Computed values

compound & case & theory & remark & rigid dissociation energy for loss of neutral O (no atoms relaxed) [eV] \\
\hline
rearranged form of amorphous HfO2 with F & recoil ejection of O from the surface, kick along the outward normal to the O atom, which has 2 O-Hf bonds to the surface and lies 2.49 Å below the highest atom, 1.19 nm² cell at 0 K & r²SCAN & not checked against measurements; a learned potential made the glass & 10.15 \\